Simulation summary

According to DFT (PBE), CsNpO4 in Cmcm has a magnetic moment of 0.00 μ_B/atom.
At the r²SCAN's bands with HSE06's correction to the gap (with spin-orbit coupling) level, Rb$_{2}$SrGe$_{4}$ in #160 (temperature: 900, doping: 19) shows a calculated band gap (+) or band overlap (−) with spin–orbit coupling of 1.50 eV.
According to r2SCAN meta-GGA, ZrNiBC in #129 has a formation enthalpy of -0.70 eV atom⁻¹.
At the r²SCAN+rVV10 level, LiBO$_{2}$ in #15 shows a ρ of 2.44 g/cc, a decomposition energy (negative if stable) of 52 meV per atom and an energy of cohesion of 5.96 eV atom⁻¹. Measurements on LiBO2 (P21/c) find a density of 2.18 g/cm³.